Calculations on aqueous acid attack by H3O⁺ on cluster-modeled GaSb (Ga(OH)2(H2O)-SbH2) with hydrolytic Ga-Sb bond rupture (1 M etchant, +3 explicit H2O, hydrolytic cleavage) with ωB97M-V/SMD//B3LYP-D4 (remark: this method missed its lab check; includes the metal's uptake of water; the metal may hold too few waters) yield an electronic energy of the intermediate relative to the separated reactants (with the bond whole and no new group other than water on the metal) of -34.8 kJ/mol and an electronic energy of the product complex relative to the separated reactants of -62.8 kJ/mol.